Simulation summary

r²SCAN predicts that the point defect Zr_Hf in GaMn3Hf2 [R-3m] (1-in-8 replacement) has a density of states within about 0.4 eV of the Fermi level of 0.940 states/eV per atom.

PBEsol gives Si5Ge2CSn2 [Cm] a volume of 20.5 Å³/atom.

LDA gives the D019 SnTi3(10-11) surface (3.4 Å thick film) (remark: doubtful: it includes the strain energy of another functional's geometry) a surface energy of 2.20 J/m2.

PET-OMAD-S (machine-learned potential) gives Al3GaIn5As9 [P1] (distant pair) an interaction energy of the pair (negative for attraction) of -0.017 eV.